Computed values

Q: What does r²SCAN molecular dynamics give for one impact of a neutral 25 eV Kr atom on clean TiN(100) (incident along the normal, aimed at a point 0.1 Å from the highest Ti atom, on a line that passes 0.10 Å from Ti 0.2 Å below the top and 0.10 Å from N 2.2 Å below the top, slab at 0 K, at the moment of the greatest force on the projectile) (remark: one trajectory, not a mean)?
A: The force on the projectile is 39.9 eV/Å, the distance from the projectile to the nearest Ti atom is 1.72 Å, the depth of the projectile (below the host's highest atom, negative above it) is -1.37 Å and the kinetic energy of the projectile is 8.74 eV.

Q: What does r²SCAN ΔSCF give for an Al_{C} center in 4H-carborundum (space group P63mc, hexagonal) (4H polytype, charge -1, on the C site with 4 Si at 1.89 Å, atom: C with 4 Si at 1.84 to 1.89 Å, 3.2 Å from the defect) (remark: such values missed their lab check; metastable, as the same atoms form a lower defect)?
A: The core-level C 1s binding-energy shift (relative to the same site in the perfect crystal) is -0.50 eV, the core-level C 1s binding-energy shift (relative to the mean over C's sites in the perfect crystal) is -0.47 eV, the initial-state part of the C 1s shift (relative to the same site in the perfect crystal) is -0.44 eV and the final-state (screening) part of the C 1s shift (relative to the same site in the perfect crystal) is -0.06 eV.

Q: What does r²SCAN + T-matrix and Boltzmann transport give for interstitial Zn in zinc-blende GaSb (space group F-43m) (neutral, 1e20 defects/cm³) (remark: this method missed its lab check)?
A: The lattice thermal conductivity at 300 K (free paths limited by boundaries to 20 nm) is 3.45 W/(m K), the lattice thermal conductivity at 300 K (free paths limited by boundaries to 100 nm) is 6.49 W/(m K) and the lattice thermal conductivity at 300 K (free paths limited by boundaries to 1000 nm) is 11.1 W/(m K).

Task: estimate the r²SCAN+rVV10//rev-vdW-DF2 result for adsorbed SiHCl2 on NiSi(111) (mixed Ni/Si termination, Cl precoverage 6.9 nm⁻²) (periodic surface cell of 1.16 square nanometres) (remark: the same calculation in rev-vdW-DF2 missed its lab check on clean surfaces).
Answer: formation energy (against HCl(g), SiH4(g) and H2(g)) -1.96 eV and change in adsorption energy from the clean surface (positive if weaker) 0.85 eV

Task: estimate the rev-vdW-DF2//r²SCAN+rVV10 result for the ligand transfer Cl* + Zn(C2H5)2 → C2H5* + ZnCl(C2H5), which hands C2H5 to a top Mg atom (originally bonded to 5 Cl) on MgCl2(10-14) (1.56 nm² cell) (remark: r2SCAN+rVV10 missed its lab check on barriers; a lower path may exist; the saddle may be that of another motion).
Answer: activation barrier (from the adsorbed state) 1.52 eV, transition-state energy (relative to the separated reactants) 1.03 eV and reverse barrier (from the adsorbed products) 0.37 eV

Task: estimate the DFT (r2SCAN) result for the GaNi(1 1 0) surface (space group Pm-3m, cubic) (16.3 Å slab model cleaved across an interlayer gap of 2.03 Å, relaxed with (1×1) periodicity, each face ending in Ni and Ga atoms).
Answer: work function 4.81 eV

Task: estimate the harmonic transition-state theory on RPBE//rev-vdW-DF2 result for the reaction Mo((CH3)3CN)2(N(CH3)2)2* → Mo(CH3C(CH2)(CH3)N)((CH3)3CN)(N(CH3)2)2* + H* on Mo(321) precovered with 3.0 N(CH3)2 per nm² (periodic surface cell of 1.67 square nanometres) (remark: the program warned about an electronic state; an adsorbed state may be short-lived; may be too fast, as any rise to the separated fragments isn't counted; the reactant is unbound in this method, so this means little).
Answer: log10 of the forward rate constant in s⁻¹ (200 °C) -56.2, log10 of the forward rate constant in s⁻¹ (300 °C) -45.4 and log10 of the forward rate constant in s⁻¹ (400 °C) -37.8

Task: estimate the RPBE on r²SCAN geometries result for Mn impurity in Nb4N3 (space group I4/mmm, tetragonal) (rich limits from the elemental reference phases or the onset of spontaneous vacancy formation, neglecting secondary compound phases) (remark: not checked against measurements; this route is in doubt).
Answer: equilibrium activation energy of diffusion as an interstitial, from its most stable site (Nb-rich) 4.76 eV and equilibrium activation energy of diffusion as an interstitial, from its most stable site (N-rich) 6.13 eV

Task: estimate the DD-r²SCAN result for an Os_{Ga} center in 3C-gallium(III) phosphide (spin-polarized, total moment 2 μB at charge state -1 and 3 μB at charge state -2) (remark: the spin is unsure; such values missed their lab check).
Answer: emission width at 0 K (electron capture at charge -1) 0.14 eV and emission width at 0 K (hole capture at charge -2) 0.14 eV

Q: What does r²SCAN-D4//ωB97X-D3(BJ) give for the gas-phase ion-pair formation e⁻ + SeH(NHtBu) → Se(NHtBu)⁺ + H⁻ + e⁻ (remark: not checked against measurements)?
A: The thermochemical threshold energy at 0 K is 9.70 eV.

Task: estimate the BEEF-vdW + harmonic transition-state theory on rescaled rev-vdW-DF2 geometries and vibrations result for outward diffusion of O at the Si/Ti-terminated Ti5Si3(0001) surface (the most weakly bound atom of an adsorbed layer of 10.4 O atoms/nm² (5 per cell), with the others left on the surface, from its most stable site 2.15 to 4.3 Å deep to that up to 2.15 Å deep) (remark: not checked against measurements).
Answer: log10 of the rate constant in s⁻¹ (200 °C) -15.5, log10 of the rate constant in s⁻¹ (300 °C) -10.6 and log10 of the rate constant in s⁻¹ (400 °C) -7.1

Task: estimate the DFT (r2SCAN) result for the Ta_{Hf}–C_{O} complex in ferroelectric orthorhombic hafnium dioxide (minimum-energy configuration at every charge state) (remark: not checked against measurements).
Answer: lowest principal value of the elastic dipole (positive if it expands the crystal) (charge +3, Fermi level at the valence band top) -0.7 eV, middle principal value of the elastic dipole (positive if it expands the crystal) (charge +3, Fermi level at the valence band top) 7.6 eV and highest principal value of the elastic dipole (positive if it expands the crystal) (charge +3, Fermi level at the valence band top) 11.0 eV